DFT results

Sn₂O₃ in R-3 by rev-vdW-DF2 → net magnetization 0.0 μB per atom
BiS2 in P21/m by r²SCAN+rVV10 → layer exfoliation energy 32.6 meV/Å^2, exfoliation energy per unit area without the van der Waals term 16.8 meV/Å^2
Ba₃Si₄Se in I4/mcm by HSE06 → computed Eg^dir 1.20 eV, computed fundamental gap including spin–orbit effects 1.20 eV
NbTa₄C₅ in I4/m by r2SCAN → heat of formation -0.7 eV/atom
NbTeSe in P2₁/m by rev-vdW-DF2 → volume 24 Å^3/atom
AuGd₁₅Ca₈O₃₂ in Cm by HSE06 → computed band-gap energy 0.2 eV
TaNbC in Pnma by r2SCAN → net magnetization 0.0 μB per atom
Al₁₃Ti₅Sc₂ in P4/mmm by r2SCAN (remark: the magnetic order is undecided) → maximum local magnetic moment 0.96 Bohr magnetons, saturation magnetization 0.00 T, modulus of the electron spin polarization P(EF) 0.00 %, energetic preference for ferromagnetism over the lowest-lying alternative ordering -3 meV per magnetic atom